reaction TiBr* + H* → Ti* + HBr* on Si/Ti-terminated C54-TiSi2(131) (axes a < b < c) by optB88-vdW//rev-vdW-DF2 (remark: this method puts whole depositions too far uphill) => reaction energy E_rxn, non-interacting separate adsorbates 2.31 eV
surface reaction Co(tmeda)Cl2(a) + B(a) → Co(tmeda)Cl(a) + BCl(a) on a Co(0001) slab, tmeda: tetramethylethylenediamine by r²SCAN+rVV10//rev-vdW-DF2 (remark: this method puts whole depositions too far uphill; a bond is so stretched that an adsorbate may be little more than its pieces; a pose with a barely broken bond is lower) => reaction energy E_rxn, non-interacting separate adsorbates -0.03 eV